DFT results

AgAl2S3Br in Cm was studied in DFT-PBEsol, where its calculated energy gap equals 2.0 eV. Y2FeAu intermetallic in P4/mmm was studied in r2SCAN+SOC, where its calculated energy gap equals 0.0 eV. Within vdW-DF-C09, YSn intermetallic in Cmcm is found to have a calculated energy gap of 0.0 eV. Within TASK, BaSrSe4Te2 in P-4 (periodic 1/1 multilayer) is found to have a calculated energy gap of 1.6 eV. AgIn3As2Se2 in P-4m2 was studied in M06-SX, where its calculated energy gap equals 0.7 eV. Within B1WC, Cs3RbSn4Sb4 (cesium rubidium tin antimonide) in Cm is found to have a calculated energy gap of 0.6 eV. Within HSEsol, CrHfCN in Pmma (periodic 2/2 multilayer) is found to have a calculated energy gap of 0.0 eV. Within DFT-PBEsol, RaN2 (radium nitride) in C2/c is found to have a calculated energy gap of 0.0 eV.